{"compound": "CuZnAs", "space_group": "F-43m, No. 216", "system": "(110)-oriented surface, slab thickness = 10.1 Å", "method": "MS-PBEl", "work function [eV]": 4.7}
{"compound": "Au4InGa2", "system": "(10-11) film, about 11 Å thick (on the ordered crystal's own axes), with Sn for the outermost Ga", "method": "N12", "work function [eV]": 4.1}
{"compound": "MoSi2-type Ti2Pd", "space_group": "I4/mmm, No. 139", "system": "(101)-oriented surface, slab thickness = 14.7 Å", "method": "r²SCAN+SOC", "work function [eV]": 3.2}
{"compound": "Ba6NO3F2", "space_group": "C2/m, No. 12", "system": "(010)-oriented surface, slab thickness = 5.9 Å", "method": "DFT (r2SCAN)", "work function [eV]": 2.2}
{"compound": "CaPd4In2", "space_group": "P42/mnm", "system": "(100) surface, 11.7 Å film", "method": "r²SCAN+rVV10", "work function [eV]": 3.6}
{"compound": "In2AsSb", "space_group": "P4/nmm", "system": "(100) surface, 8.5 Å film", "method": "DFT (LDA)", "work function [eV]": 4.6}
{"compound": "Pd3AgTe", "space_group": "P2_1/m, No. 11", "system": "(010)-oriented surface, slab thickness = 4.7 Å", "method": "hybrid DFT (HSE06)", "work function [eV]": 4.5}
{"compound": "SrLaO4", "space_group": "Cm", "system": "(010) surface, 6.1 Å film", "method": "hybrid DFT (HSE06)", "work function [eV]": 4.7}